DFT results

When the (11-20) face of WTaTi [No. 156] (t_film = 9.0 Å) is calculated with r2SCAN, the E_vac − E_F is 4.73 eV. We ran HISS on a film with its surfaces parallel to the (110) planes of InCu2Zr (ca. 9 Å thick, outermost copper exchanged for cobalt) (remark: doubtful) and found that its E_vac − E_F is 4.25 eV. We ran SevenNet-l3i5+D3(BJ) (machine-learned potential) on ZnSiO3 [No. 30] and found that its minimum optical phonon frequency ω_min at the Γ point (imaginary modes negative) is 114.4 cm^-1. When neutral Cu at an interstitial site (Cu_i) in WNbS2Se2 [No. 8] (pure-element reservoirs, 24-atom supercell) is calculated with rVV10, the energy of formation is -0.12 eV. We ran HSE06 on the (0 0 1) face of RhAsTe [No. 198] (t_film = 15.4 Å) and found that its calculated electronic band gap is 0.61 eV. When Ba2TiRuO6 [Fm-3m] is calculated with r2SCAN (remark: doubtful: two programs disagree under PBEsol), the average DOS within approximately ±0.4 eV of the Fermi level is 0.222 states/eV per atom and the maximum spin magnetic moment on a single atom is 1.248 μB. When a substitutional Sb impurity at the Se site (SbSe) (next to 1 Li and 3 Zn) in ZnTlLiSe2 [No. 156] (1 out of 12) is calculated with DD-r2SCANH, the calculated largest gap near E_F is 1.034 eV and the calculated occupied-unoccupied gap is 0.000 eV. When In substituting for Mg in MgHgSi2P4 [I-4] (1 in 8) is calculated with AM05 (remark: doubtful: it includes the strain energy of another functional's geometry), the ΔE_sub is 1.58 eV. When the (0 1 0) face of Sc7Ge2Te2 [No. 44] (t_film = 13.7 Å) is calculated with PBEsol, the average DOS within approximately ±0.2 eV of the Fermi level is 1.154 states/eV per atom. We ran PBEsol on AuPd5Sr8 [No. 82] and found that its average DOS within approximately ±0.4 eV of the Fermi level is 0.432 states/eV per atom, its G_VRH is 14.79 GPa, its Hill Young's modulus E_H is 39.06 GPa, its elastic stiffness coefficient c11 is 70.91 GPa, its elastic stiffness coefficient c12 is 18.70 GPa and its elastic stiffness coefficient c13 is 18.95 GPa. When the (110) surface of Ag2Cu [Fmmm] (7.6 Å film) is calculated with BEEF-vdW (remark: doubtful: it includes the strain energy of another functional's geometry), the surface energy is 1.04 J/m². We ran HLE17 on the (1 1 0) face of Al2AuSc3 [No. 123] (t_film = 4.8 Å) and found that its E_vac − E_F is 3.62 eV. We ran PBEsol on RbSrCl3 [Pnma] (remark: without LO-TO splitting) and found that its ω_max(Γ) is 232 cm^-1. We ran PBEsol on a neutral Be vacancy in BeTi [Pm-3m] (64-atom cell, Be-rich) and found that its energy of formation is 1.73 eV. When Ti2Zr2MoC5 [R3m] is calculated with r2SCAN+rVV10, the average DOS within approximately ±0.4 eV of the Fermi level is 0.241 states/eV per atom. We ran r2SCAN+rVV10 on neutral Pt on the Ni site (PtNi) (site 4 of 8) in Ni12Pd2PtFe [No. 25] (periodic cell with 32 atoms) (remark: doubtful) and found that its net spin magnetic moment per cell is 26 μB. When a substitutional S impurity at the F site (SF) (site 3 of 3) in Ge2SnF8 [No. 12] (1 out of 24) is calculated with r2SCAN+rVV10, the cell parameter a is 9.337 Å, the unit-cell parameter b is 7.112 Å, the c is 5.155 Å, the avg. dopant–NN distance (2 neighbors) is 2.351 Å and the ΔV/V (per-atom volumes) is 0.191 %. We ran r2SCAN-L on the (0 0 1) face of CoCr [No. 51] (t_film = 12.9 Å) (remark: doubtful: it includes the strain energy of another functional's geometry) and found that its surface energy is 3.06 J/m². When Co3IrSb4P4 [P1] is calculated with r2SCAN, the heat of formation is -0.40 eV/atom. When a neutral Li interstitial in Lu6RuO12 [R-3] (38-atom cell, from the pure elements) is calculated with AM05 (remark: doubtful: it includes the strain energy of another functional's geometry), the energy of formation is -2.32 eV. We ran r2SCAN on a substitutional Hf impurity at the Y site (HfY) in Zn3Ni2Y [No. 191] (1 out of 6) and found that its cell parameter a is 5.047 Å, its c is 4.033 Å, its avg. dopant–NN distance (18 neighbors) is 3.082 Å and its ΔV/V (per-atom volumes) is -1.406 %. When a neutral In-on-Sc antisite (site 2 of 3) in Y2Sc3InN6 [Pm] (24-atom cell, from the pure elements) is calculated with optB86b-vdW (remark: doubtful: it includes the strain energy of another functional's geometry), the energy of formation is 4.49 eV. When the (1 0 1) face of Ga5AgMg4 [No. 123] (t_film = 11.9 Å) is calculated with r2SCAN (remark: doubtful: the cells may differ in a second way, such as a distortion that only some of them made, so their differences needn't come from the stated change), the E_vac − E_F is 3.77 eV. When the (11-20) face of Zn4Pd2Pt3 [No. 164] (t_film = 8.5 Å) is calculated with r2SCAN, the mean nearest-neighbor separation is 2.564 Å, the distance between the top and bottom atomic planes of the slab is 6.674 Å and the minimum distance between any two atoms is 2.538 Å.